DFT results

compound, symmetry, system, functional, result
TaSbO5, "Cmcm, No. 63", -, HSE06 hybrid DFT, calculated E_g^dir 2.691 eV
ordered Ba0.5Sr0.5TiO3, "Fm-3m, No. 225", +1.5% equibiaxial strain in (001), DFT (PBE), atomic volume 12.9 Å³/atom